| crystal | symmetry | functional | result |
|---|---|---|---|
| Mg2Au2Zn | #127 | r²SCAN | electronic DOS at the Fermi energy 0.30 per eV per atom |
| C10H11N3O2 | #2 | r2SCAN + SOC | r2SCAN E_g w/ SOC 1.83 eV |